Simulation summary

Calculations on the band of the rock of GeH3 bonded to Si (mixed with the motion of the slab's own bonds; 2 modes per cell) at the reacting site after the step GeH4(g) → GeH3* + H* (at the two atoms of one dimer (bare Si and bare Si)) on clean Si0.5Ge0.5(001)-2×1 (cell area 2.5 nm²) with r2SCAN+rVV10 (remark: the product may have lower forms) yield a share of the named motion in the band of 69 %.
With r2SCAN on r2SCAN+rVV10 geometries, we obtain for a Mo atom (in ClMoO2; bonded to 2 O and Cl, and to 2 O of the surface) of the adsorbed product of the step O-H* + MoO2Cl2 → O-MoO2Cl* + HCl on amorphous InGaZnO4 with a surface OH density of 6.9 nm⁻² (surface coverage 0.86 nm⁻²) (remark: one small patch, and a learned potential made the glass; the surface is metastable, as it has a lower form; the product may have lower forms) a Bader charge of Mo (ground state) of 2.61 e.
With HSE06 ΔSCF on r2SCAN geometries, we obtain for an O atom (neighbours Zn at 1.98 Å (which has 4 O), In at 2.12 Å (5 O), In at 2.13 Å (5 O), In at 2.31 Å (6 O)) in a-In-Zn-O (cation ratio In:Zn = 1:3) (melt-quench model no. 2, without defects) (remark: not checked against measurements; a learned potential made the glass) a core-level O 1s binding-energy shift (relative to its element's mean in the defect-free film) of -0.31 eV.
Calculations on the antiphase boundary on (001) in PdCu3 [Pm-3m] (rigid-body shift (1/2)[110]) with LDA on r2SCAN geometries (remark: the same calculation in r2SCAN missed its lab check) yield a fault energy of -43.0 mJ/m².
Calculations on wurtzite AlN with 8.33% In on the cation sublattice ((0001)-oriented film at -2% biaxial strain, single Al44In4N48 special quasirandom structure) with r2SCAN+rVV10 (remark: this method missed its lab check) yield an optical permittivity perpendicular to c of 4.33 and an optical permittivity along c of 4.58.
With harmonic transition-state theory on optB88-vdW//rev-vdW-DF2, we obtain for the reaction Ir(CH2CHCH2)* → Ir(CH2CHCH)* + H* on Ir(211) (remark: the same calculation in rev-vdW-DF2 missed its lab check on barriers) a log10 of the forward rate constant in s⁻¹ (200 °C) of 8.4, a log10 of the forward rate constant in s⁻¹ (300 °C) of 9.2, a log10 of the forward rate constant in s⁻¹ (400 °C) of 9.7 and a log10 of the backward rate constant in s⁻¹ (300 °C, per site at unit coverages) of 5.9.
With harmonic transition-state theory on r2SCAN+rVV10//rev-vdW-DF2, we obtain for the reaction PhEt* → cyclo[C(CHCH3)CHCHCHCHCH]* + H* on Mo(321) (PhEt: ethylbenzene) (remark: the same calculation in rev-vdW-DF2 missed its lab check on barriers) a log10 of the forward rate constant in s⁻¹ (200 °C) of 11.8, a log10 of the forward rate constant in s⁻¹ (300 °C) of 12.0, a log10 of the forward rate constant in s⁻¹ (400 °C) of 12.2, a log10 of the backward rate constant in s⁻¹ (300 °C, per site at unit coverages) of 1.8 and a log10 of the reaction probability per collision from the gas (300 °C) of 0.0.
Calculations on the addition reaction MoO2I2 + N2H4 → MoO(NH2NH)(OH)I2 in the gas phase with CCSD(T)//ωB97X-D3(BJ) (remark: not checked against measurements; its basis overbinds saddles with such heavy atoms, so the barrier is probably too low) yield an activation enthalpy at 298 K (from separated reactants, singlet path) of 56.0 kJ/mol.
With ωB97M-V//ωB97X-D3(BJ), we obtain for the gas-phase dissociative ionization e⁻ + AsH2(SiMe3) → AsH2⁺ + SiMe3 + 2 e⁻ (remark: not checked against measurements) a thermochemical threshold energy at 0 K of 12.30 eV.
With r2SCAN+rVV10//rev-vdW-DF2, we obtain for Al(dmap)(CH3)2 adsorbed on Cu(111) (dmap: 1-dimethylamino-2-propoxide) (remark: the same calculation in rev-vdW-DF2 missed its lab check on binding energies) a harmonic free energy of adsorption at 10 Pa (200 °C) of 0.13 eV, a harmonic free energy of adsorption at 10 Pa (300 °C) of 0.41 eV and a harmonic free energy of adsorption at 10 Pa (400 °C) of 0.68 eV.
With HSE06-D3(BJ)//r2SCAN+rVV10, we obtain for PCl3 adsorbed on amorphous Si2N2O functionalized with NH2 at 1.7/nm², OH at 3.4/nm² and NH at 3.4/nm² (1.18 nm² supercell) (remark: not checked against measurements; one patch of a glass that a learned potential made; the slab has a lower form) a molecular adsorption energy (negative if bound) of -0.64 eV.
Calculations on SiH2OC(CH3)(CHC(CH3)(O))(ad) on the (011) face of PtSi ending in a layer of Si (b axis shortest, c axis longest) with rev-vdW-DF2 (remark: some starts fell apart, so it may be short-lived) yield a net Bader charge on the adsorbate of -0.95 e, a work function change on adsorption (one adsorbate per 1.58 nm²) of -0.19 eV and a highest harmonic wavenumber of the adsorbate of 3066 cm-1.
Calculations on the reaction O-H* + Ru(acac)3 → O-Ru(acac)2* + Hacac (Ru(acac)3 = tris(acetylacetonato)ruthenium) at a full inhibitor layer of (dimethylamino)trimethylsilane (bound by SiMe3(NMe2) + H* → SiC3H9* + C2H7N; 0.7 per nm²) on methylated a-SiO2 (SiOCH model) with 2.8 Si-CH3 and 1.4 OH per nm² (surface cell area 1.45 nm², p = 10 Pa) with transition-state theory on r2SCAN+rVV10 (remark: not checked against measurements; one patch of a glass that a learned potential made; the separated products may be too high; the slab may have a lower form; with estimated vibrations) yield a Arrhenius activation energy of desorption of the gaseous product (250 °C) of 0.72 eV, a log10 of the prefactor of desorption of the gaseous product in s⁻¹ (250 °C) of 18.0 and a log10 of the rate constant of desorption of the gaseous product in s⁻¹ (250 °C) of 11.1.
Calculations on the gas-phase dissociative ionization e⁻ + MoO2Cl(NEt2) → MoOCl(NEt2) + O⁺ + 2 e⁻ with PBE0-D3(BJ)//ωB97X-D3(BJ) (remark: not checked against measurements; a ground state's spin is unsure) yield a thermochemical threshold energy at 0 K of 20.17 eV.
With PBEsol + Boltzmann transport with a constant relaxation time, we obtain for Zn11Y3 [Immm] (r2SCAN-optimized geometry with lattice parameters a < b < c) (remark: the same calculation in r2SCAN missed its lab check on Hall coefficients for a constant mean free path; a component's sign depends on the scattering that is assumed) an ordinary weak-field Hall coefficient at 295 K (negative if electron-like) (field along a) of 2.04 ×10⁻¹⁰ m³/C, an ordinary weak-field Hall coefficient at 295 K (negative if electron-like) (field along b) of 0.371 ×10⁻¹⁰ m³/C, an ordinary weak-field Hall coefficient at 295 K (negative if electron-like) (field along c) of 2.46 ×10⁻¹⁰ m³/C and an ordinary weak-field Hall coefficient at 295 K (negative if electron-like) (averaged over directions) of 1.62 ×10⁻¹⁰ m³/C.
With scalar-relativistic r2SCAN, we obtain for an isolated K⁰–Re⁰ atom pair (unrestricted formalism, lowest electronic state obtained) a net number of unpaired spins (0.7 Å apart) of 0.00, a net number of unpaired spins (0.8 Å apart) of 0.00, a net number of unpaired spins (0.9 Å apart) of 2, a net number of unpaired spins (1 Å apart) of 2, a net number of unpaired spins (1.1 Å apart) of 2 and a net number of unpaired spins (1.2 Å apart) of 2.
With HSE06, we obtain for a C vacancy near the interface of SiO2 on 4H-SiC(11-20) (in 4H-SiC, 3.8 Å from interface 1, site coordinated by 4 Si) (remark: one site in one model; this method missed its lab check) a transition level above valence band of 4H-SiC (+2/+1) of 1.51 eV, a transition level below conduction band of 4H-SiC (+2/+1) of 1.63 eV, a transition level above valence band of amorphous SiO2 (+2/+1) of 3.90 eV, a transition level below conduction band of amorphous SiO2 (+2/+1) of 3.57 eV, a transition level above valence band of 4H-SiC (+1/0) of 1.66 eV and a transition level below conduction band of 4H-SiC (+1/0) of 1.48 eV.
With ωB97M-V without VV10//ωB97X-D3(BJ), we obtain for gaseous Ag(CO) (name: carbonylsilver) (remark: not checked against measurements) a mean static electronic polarizability of 11.9 Å³.
With PBEsol ΔSCF on r2SCAN+rVV10 geometries, we obtain for a C atom (in C4H10Ga; bonded to 2 H, C and Ga, and to W of the surface) of reacted GaEt3 (split into C4H10Ga (on W) and C2H5 (on W)) on pristine tungsten (110) substrate (surface coverage 0.88 nm⁻²) (remark: its lab check passed, but had no case like this; other products may be lower) a core-level C 1s binding energy (from the Fermi level, calibrated to one measured line) of 283.76 eV.
Calculations on the gas-phase ion-pair formation e⁻ + Ti(MeCp)Cl3 → TiCl3⁻ + MeCp⁺ + e⁻ with r2SCAN-D4//ωB97X-D3(BJ) (remark: not checked against measurements; a ground state's spin is unsure) yield a thermochemical threshold energy at 0 K of 9.21 eV.
With r2SCAN+rVV10//rev-vdW-DF2, we obtain for the CCCCC adsorbate on Rh(211) (remark: the same calculation in rev-vdW-DF2 missed its lab check; the slab's lower magnetic state isn't used) a formation energy (against CH4(g) and H2(g)) of 8.03 eV.
Calculations on intact adsorbed EtSH on pristine AlN(10-10) (surface coverage 1.08 nm⁻²) with r2SCAN on r2SCAN+rVV10 geometries (remark: at best metastable, as a reacted form is lower) yield a shift of the vacuum level by the adsorbate (relative to the adsorbate-free surface) of -0.88 eV.
With HSE06 ΔSCF, we obtain for a Si atom (bonded to 4 O at 1.60 to 1.62 Å; 5.6 Å into the amorphous SiO2 from the interface) (the lower in binding energy of 2 such) in a stack of SiO2-covered Si(001) (remark: atoms' shifts narrowly missed their lab check; one small model of the interface; the frozen core made Si's shifts 12% too large in test molecules; includes this model's interface dipole) a core-level Si 2p binding-energy shift (relative to the mean line inside the Si) of 3.94 eV.
Calculations on the gas-phase dissociative ionization e⁻ + Ru(allyl)I(CO)3 → RuI(CO)3 + allyl⁺ + 2 e⁻ with ωB97M-V//ωB97X-D3(BJ) (remark: not checked against measurements) yield a thermochemical threshold energy at 0 K of 10.52 eV.